DFT results

Crystal, Space group, System, experiment, Theory, Remark, Result
Sb4Sr3Y2, "R3c, #161", -, -, r²SCAN, -, magnetic moment per atom 0.00 μB per atom
GeScW2, "C2/m, #12", -, -, r²SCAN, -, volume 17.7 Å3/atom
MgO5SbSc, "P2_1/c, #14", -, -, r2SCAN+rVV10, -, crystallographic density Dx 5.15 g/cm3; energy relative to competing phases 46 meV/atom; cohesive energy 5.58 eV atom⁻¹
CaO2Sc, "R-3m, #166", -, -, r²SCAN, -, crystallographic density Dx 4.01 g/cm3; energy relative to competing phases 90 meV/atom; cohesive energy 6.09 eV atom⁻¹; total DOS at the Fermi energy 0.32 per eV per atom
Ca3MgSe4, "Pm-3m, #221", -, -, r2SCAN+rVV10, -, volume 24.6 Å3/atom
AlO6Rh3, "R3, #146", -, -, r²SCAN, -, crystallographic density Dx 7.11 g/cm3; energy relative to competing phases 50 meV/atom; cohesive energy 5.14 eV atom⁻¹
Hf5MnSb3, P63/mcm, -, -, r²SCAN, -, bulk modulus B0 124 GPa
BiVTcO6, P1, -, -, HSE06, -, volume 14.8 Å3/atom
AuOSc, "P4/nmm, #129", -, -, r²SCAN, -, crystallographic density Dx 9.36 g/cm3; energy relative to competing phases 136 meV/atom; cohesive energy 5.74 eV atom⁻¹; total DOS at the Fermi energy 0.05 per eV per atom
AlIn2Te3, "C2/m, #12", -, -, r2SCAN+rVV10, -, crystallographic density Dx 5.15 g/cm3; energy relative to competing phases 27 meV/atom; cohesive energy 3.18 eV atom⁻¹
InMo3O8Y, "R-3m, #166", -, -, r2SCAN+rVV10, -, volume 13.5 Å3/atom
Mn5O12Si, "C2/m, #12", -, -, r2SCAN+U, -, enthalpy of formation -2.02 eV atom⁻¹
BaCu2O3, "I4_1/amd, #141", -, -, r2SCAN+U, -, volume 14.4 Å3/atom
CCrMnTi, "P4/mmm, #123", -, -, PBEsol, -, magnetic moment per atom 0.24 μB per atom
AgAu2Ga, "P-4m2, #115", -, -, r²SCAN, -, magnetic moment per atom 0.00 μB per atom
Nb3Pd4C3, P4/nmm, -, -, r²SCAN, -, crystallographic density Dx 9.54 g/cm3; energy relative to competing phases 97 meV/atom; cohesive energy 6.21 eV atom⁻¹; total DOS at the Fermi energy 0.70 per eV per atom
Fe3O4, C2/m, -, Fe3O4 (magnetite): saturation moment per atom 0.586 μB (extrapolated to 0 K), r2SCAN+U, -, magnetic moment per atom 0.71 μB per atom
Ba5Ir2O10, C2221, -, -, r²SCAN, -, bulk modulus B0 67 GPa
Ge7Rb7SiTe12Tl, "R3, #146", -, -, HSE06, -, theoretical direct band gap 2.13 eV; theoretical energy gap including spin-orbit interaction 1.94 eV
FeIr2Na3O9Sc2, "P-6m2, #187", -, -, r²SCAN, -, enthalpy of formation -2.07 eV atom⁻¹
Mn7Sn4Ti5, "P-43m, #215", (210) surface, -, r²SCAN, -, surface formation energy 1.54 J/m^2
K2TiO3, Cmcm, -, -, r2SCAN+rVV10, -, theoretical band gap Eg 3.96 eV
NbVS3, P-1, -, -, r2SCAN+rVV10, -, volume 17.3 Å3/atom
MgCu2-type Fe2Pu, -, -, -, r²SCAN, -, shear modulus G 19 GPa; elastic modulus 55 GPa
FeGe2Mn, "Cm, #8", -, -, r²SCAN, -, volume 14.7 Å3/atom
CMgN2Ti2, "P-3m1, #164", -, -, r²SCAN, -, enthalpy of formation -1.36 eV atom⁻¹
BaMn3Se4, Cm, -, -, r²SCAN, -, crystallographic density Dx 4.73 g/cm3; energy relative to competing phases 38 meV/atom; cohesive energy 4.01 eV atom⁻¹
perovskite NdRhO3, Pnma, -, -, r²SCAN, 4f moments left out, magnetic moment per atom 0.00 μB per atom
BC7Rb, "P-6m2, #187", -, -, HSE06, -, theoretical band gap Eg 0.63 eV
B4V3, "Immm, #71", -, -, r2SCAN with the coupling to phonons, -, Sommerfeld constant γ from r2SCAN 8.08 mJ/(mol K²)
Cu2HfO3, "P2_1/c, #14", -, -, r2SCAN+rVV10, -, volume 12.9 Å3/atom
BaCaSi, "Pnma, #62", -, -, LAK, -, crystallographic density Dx 3.41 g/cm3; energy relative to competing phases 8 meV/atom